First-principles data

| Compound | Space group | System | Theory | Remark | Result |
|---|---|---|---|---|---|
| antiparallel bilayer of Bi2SeTe2 sliding from AbCaB CbAcB to AbCaB AcBaC stacking | - | sites lettered from the bottom, anions in capitals | LDA | not checked against measurements | lattice const. (fixed to the 1L value) 4.226 Å; electrostatic potential step change (top − bottom, in vacuum) -122.0 mV; switchable P_2D (half the absolute change in vertical dipole per area) 0.540 pC/m; interlayer sliding barrier 37.57 meV per unit cell; energy barrier per unit area for interlayer sliding 2.429 meV Å⁻²; maximum shear stress along the interlayer sliding path 513 MPa |
| α-cristobalite SiO2(101) with 4.9 single silanols per nm² | - | O atom (in C5H5FeO3; bonded to 2 O) of the adsorbed product of the step O-Fe(C5H5)* + O3 → O-Fe(C5H5O3)* (earlier: FeCp2 binds at O-H and loses Cp as CpH), coverage 0.61 per nm² | r2SCAN+rVV10 | the product may have lower forms | length of the shortest oxygen–oxygen bond 1.44 Å; largest bond length d(O–O) 1.45 Å; z − z(top heavy atom of the adsorbate-free surface) 3.1 Å |
| amorphous 2:3:1 indium-gallium-zinc oxide | - | Ga atom (bonded to 5 O; 3.63 Å from the defect) at interstitial H (charge -1; as a hydroxyl; nearest metals Ga at 2.4 Å, Zn at 2.6 Å, In at 2.8 Å, Ga at 3.0 Å and Ga at 3.1 Å) | r2SCAN | such values missed their lab check; a learned potential made the glass; metals trap two of the electrons, and in HSE06 such forms are almost never as stable as charge +1; includes a lasting rearrangement of the glass; the sign means little, as η is near 1 | ⁷¹Ga C_Q -24.9 MHz; EFG asymmetry parameter η 0.90 |
| cleavage of the Si–O bond by H3PO4 in water for the Si(OSiH3)F2-OSiH3 cluster model of SiO2 | - | 1 further explicit water, etchant at 1 mol/L, an alternative to the lowest path found, associative path | r2SCAN-D4/SMD//B3LYP-D4 | this method missed its lab check | overall free-energy barrier ΔG‡ (25 °C, largest climb from the reactants or any earlier minimum) 62.9 kJ/mol |
| the reaction N2O* → N2* + O* on Ir(111) precovered with 7.8 Cl per nm² | - | 1.03 nm² cell | RPBE//rev-vdW-DF2 | not checked against measurements; the layer rearranges into a higher form than its reference, and a lower one may exist; the search may have missed a lower arrangement of the layer | ΔE_rxn (species adsorbed separately) -0.45 eV |
| hexagonal osmium | P63/mmc, hexagonal | dissolved Rh | optB86b-vdW on r2SCAN geometries | the same calculation in r2SCAN missed its lab check on differences between solutes | equilibrium Ea for diffusion via vacancies, from the ground-state site 6.21 eV |
| AlN | P63mc | interstitial C at the threading edge (a-type) dislocation, Burgers vector 1/3⟨11-20⟩, line along [0001], glide plane (1-100), core structure: 4 ring, one defect per 10.0 Å of line | HSE06 on r2SCAN geometries | not checked against measurements | Fermi level above the bulk VBM at which the defect in the bulk changes between charge states +2 and +1 2.06 eV; Fermi level above the bulk VBM at which the defect in the bulk changes between charge states +1 and 0 2.80 eV; Fermi level above the bulk VBM at which the defect in the bulk changes between charge states 0 and -1 3.63 eV; Fermi level above the bulk VBM at which the defect in the bulk changes between charge states -1 and -2 4.20 eV |
| theta-aluminium oxide | - | Va_O-Ga_Al complex, charge -1, spin 1/2, on the Al site with 4 O at a mean 1.77 Å and the O site with 3 Al at a mean 1.79 Å, about C1 symmetry, nucleus: O with 3 Al at 1.75 to 1.89 Å, 1.89 Å from the atom with the most spin | HSE06 | - | p contribution to the site's PAW-sphere spin magnetisation 0.029 electrons |
| cubic trinickel silicide | Pm-3m, cubic | vacancy-mediated hafnium diffusion, starting from Hf on Ni's site and a vacancy of Ni, whose lowest pair has Hf moved to Si's site | optB86b-vdW on r2SCAN geometries | not checked against measurements; an upper bound; activation energies built on it missed their lab check | migration barrier in all three dimensions 1.14 eV; highest transition-state energy among the impurity hops, referenced to the ground-state impurity–vacancy complex 0.13 eV |
| Ga2O3 in the amorphous phase | - | O atom (bonded to 3 Ga; 1.98 Å from the defect) at interstitial H (charge -1; as a hydroxyl; nearest metals Ga at 2.3 Å, Ga at 2.5 Å, Ga at 2.7 Å, Ga at 2.8 Å and Ga at 3.0 Å) | LAK on r2SCAN geometries | such values missed their lab check; a learned potential made the glass; metals trap two of the electrons; includes a lasting rearrangement of the glass | C_Q(¹⁷O) 3.60 MHz |
| gaseous SnCl3(NC4H8) | - | name: trichloro(pyrrolidino)tin | G0W0@ωB97X-D3(BJ)//ωB97X-D3(BJ) | not checked against measurements | ionisation energy of occupied level 8, counted from the highest, degenerate levels grouped 13.5 eV; ionisation energy of occupied level 9, counted from the highest, degenerate levels grouped 13.7 eV; ionisation energy of occupied level 10, counted from the highest, degenerate levels grouped 13.9 eV; ionisation energy of occupied level 11, counted from the highest, degenerate levels grouped 14.5 eV; ionisation energy of occupied level 12, counted from the highest, degenerate levels grouped 15.4 eV; ionisation energy of occupied level 13, counted from the highest, degenerate levels grouped 15.9 eV |
| dissociation step *AlH(CH3)Cl → *AlHCl + *CH3 on the (110) facet of RuAl terminated by both Al and Ru | - | - | harmonic transition-state theory on rev-vdW-DF2 | this method missed its lab check on barriers; only an estimate, as no saddle converged | log10 of the forward rate constant in s⁻¹ at 200 °C 9.3; log10 of the forward rate constant in s⁻¹ at 300 °C 9.8; log10 of the forward rate constant in s⁻¹ at 400 °C 10.1; log10 of the reverse rate constant in s⁻¹ at 300 °C, per site at unit coverages 8.9; log10 of the reactive sticking coefficient at 300 °C 0.0 |